First-principles data

DFT (PBEsol) predicts that wurtzite AlN co-doped with Mg (16.7% of cation sites) and Ti (16.7% of cation sites) ((0001) film at -2% biaxial strain, one quasi-random Al32Mg8Ti8N48 cell, uniform polarization reversal through the layered hexagonal structure) (remark: the same calculation in r2SCAN+rVV10 missed its lab check; real films switch at far lower fields) has an Ec (intrinsic, max. path slope, forward) of 32.4 MV/cm and a homogeneous-switching coercive field from the path's steepest slope, backward of 31.8 MV/cm.
DFT (PBEsol) gives polar orthorhombic ZrO2 (space group Pca2₁) ((011) film at -1% biaxial strain, uniform polarization reversal with the polar and spacer layers swapping roles) (remark: the same calculation in r2SCAN+rVV10 missed its lab check; real films switch at far lower fields) an Ec (intrinsic, max. path slope, forward) of 10.0 MV/cm and a homogeneous-switching coercive field from the path's steepest slope, backward of 10.0 MV/cm.
DFT (PBEsol) predicts that polar orthorhombic (Pca21) ZrO2 with Ce on 12.5% of the cation sites ((001) film at 0% biaxial strain, one quasi-random Zr28Ce4O64 cell, uniform polarization reversal with oxygen crossing the cation planes, through Pbcm) (remark: the same calculation in r2SCAN+rVV10 missed its lab check; real films switch at far lower fields) has an Ec (intrinsic, max. path slope, forward) of 13.6 MV/cm and a homogeneous-switching coercive field from the path's steepest slope, backward of 13.5 MV/cm.
DFT (r2SCAN) gives HfO2 (polar orthorhombic Pca2₁) doped with Ca on 6.25% of the cation sublattice and charge-balanced by vacancies on 3.12% of O sites ((001) film at -2% biaxial strain, one quasi-random Hf30Ca2O62 cell, uniform polarization reversal with the polar and spacer layers swapping roles) (remark: the same calculation in r2SCAN+rVV10 missed its lab check; real films switch at far lower fields) an Ec (intrinsic, max. path slope, forward) of 12.1 MV/cm and a homogeneous-switching coercive field from the path's steepest slope, backward of 6.0 MV/cm.
DFT (r2SCAN) gives anion-doped polar o-ZrO2 with 3.12% of the anion sites occupied by N and 1.56% of the O sites vacant as charge compensation ((111) film at 0% biaxial strain, Zr32O61N2 cell, uniform polarization reversal through the tetragonal structure) (remark: the same calculation in r2SCAN+rVV10 missed its lab check; real films switch at far lower fields) an Ec (intrinsic, max. path slope, forward) of 9.1 MV/cm and a homogeneous-switching coercive field from the path's steepest slope, backward of 6.6 MV/cm.
DFT (r2SCAN) gives polar orthorhombic (Pca21) Hf0.5Zr0.5O2 with Al on 6.25% of the cation sites and F on 3.12% of the anion sites (stress-free, one quasi-random Hf15Zr15Al2O62F2 cell, uniform polarization reversal with oxygen crossing the cation planes, through Pbcm) (remark: the same calculation in r2SCAN+rVV10 missed its lab check; real films switch at far lower fields) an Ec (intrinsic, max. path slope, forward) of 15.6 MV/cm and a homogeneous-switching coercive field from the path's steepest slope, backward of 15.6 MV/cm.
r²SCAN+rVV10 predicts that ZrO2 (polar orthorhombic Pca2₁) doped with Lu on 6.25% of the cation sublattice and charge-balanced by vacancies on 1.56% of O sites ((111) film at +2% biaxial strain, one quasi-random Zr30Lu2O63 cell, uniform polarization reversal through the tetragonal structure) (remark: this method missed its lab check; the tetragonal structure is distorted; real films switch at far lower fields) has an Ec (intrinsic, max. path slope, forward) of 5.5 MV/cm and a homogeneous-switching coercive field from the path's steepest slope, backward of 4.8 MV/cm.
r²SCAN+rVV10 predicts that wurtzite GaN co-doped with Mg (25% of cation sites) and Sn (25% of cation sites) (stress-free, one quasi-random Ga24Mg12Sn12N48 cell, uniform polarization reversal through the layered hexagonal structure) (remark: this method missed its lab check; real films switch at far lower fields) has an Ec (intrinsic, max. path slope, forward) of 27.8 MV/cm and a homogeneous-switching coercive field from the path's steepest slope, backward of 26.5 MV/cm.
DFT (PBEsol) predicts that wurtzite GaN containing 8.33 at.% indium relative to total cations ((0001) film at -1% biaxial strain, one quasi-random Ga44In4N48 cell, uniform polarization reversal through the layered hexagonal structure) (remark: the same calculation in r2SCAN+rVV10 missed its lab check; real films switch at far lower fields) has an Ec (intrinsic, max. path slope, forward) of 46.7 MV/cm and a homogeneous-switching coercive field from the path's steepest slope, backward of 46.6 MV/cm.
DFT (PBEsol) gives Hf0.5Zr0.5O2 (polar orthorhombic Pca2₁) doped with Ba on 3.12% of the cation sublattice and charge-balanced by vacancies on 1.56% of O sites ((111) film at +2% biaxial strain, one quasi-random Zr16Hf15BaO63 cell, uniform polarization reversal with oxygen crossing the cation planes, through Pbcm) (remark: the same calculation in r2SCAN+rVV10 missed its lab check; real films switch at far lower fields) an Ec (intrinsic, max. path slope, forward) of 17.2 MV/cm and a homogeneous-switching coercive field from the path's steepest slope, backward of 15.7 MV/cm.
r²SCAN+rVV10 gives anion-doped polar o-HfO2 with 1.56% of the anion sites occupied by C and 1.56% of the O sites vacant as charge compensation (stress-free, Hf32CO62 cell, uniform polarization reversal through the tetragonal structure) (remark: this method missed its lab check; real films switch at far lower fields) an Ec (intrinsic, max. path slope, forward) of 13.4 MV/cm and a homogeneous-switching coercive field from the path's steepest slope, backward of 13.1 MV/cm.
DFT (LDA) predicts that HfO2 (polar orthorhombic Pca2₁) doped with Sc on 6.25% of the cation sublattice and charge-balanced by vacancies on 1.56% of O sites ((111) film at 0% biaxial strain, one quasi-random Hf30Sc2O63 cell, uniform polarization reversal with the polar and spacer layers swapping roles) (remark: the same calculation in r2SCAN+rVV10 missed its lab check; real films switch at far lower fields) has an Ec (intrinsic, max. path slope, forward) of 15.7 MV/cm and a homogeneous-switching coercive field from the path's steepest slope, backward of 14.3 MV/cm.
r²SCAN+rVV10 gives ZrO2 (polar orthorhombic Pca2₁) doped with Be on 3.12% of the cation sublattice and charge-balanced by vacancies on 1.56% of O sites ((001) film at -2% biaxial strain, one quasi-random Zr31BeO63 cell, uniform polarization reversal through the tetragonal structure) (remark: this method missed its lab check; the path passes a structure below both polar states; real films switch at far lower fields) an Ec (intrinsic, max. path slope, forward) of 8.7 MV/cm and a homogeneous-switching coercive field from the path's steepest slope, backward of 11.3 MV/cm.
r²SCAN+rVV10 predicts that polar orthorhombic (Pca21) Hf0.5Zr0.5O2 with Sr on 3.12% of the cation sites and compensating vacancies on 1.56% of the O sites ((001) film at +1% biaxial strain, one quasi-random Zr16Hf15SrO63 cell, uniform polarization reversal with the polar and spacer layers swapping roles) (remark: this method missed its lab check; real films switch at far lower fields) has an Ec (intrinsic, max. path slope, forward) of 21.1 MV/cm and a homogeneous-switching coercive field from the path's steepest slope, backward of 11.7 MV/cm.
DFT (PBEsol) predicts that ZrO2 (polar orthorhombic Pca2₁) doped with In on 6.25% of the cation sublattice and charge-balanced by vacancies on 1.56% of O sites ((001) film at 0% biaxial strain, one quasi-random Zr30In2O63 cell, uniform polarization reversal through the tetragonal structure) (remark: the same calculation in r2SCAN+rVV10 missed its lab check; real films switch at far lower fields) has an Ec (intrinsic, max. path slope, forward) of 8.1 MV/cm and a homogeneous-switching coercive field from the path's steepest slope, backward of 8.9 MV/cm.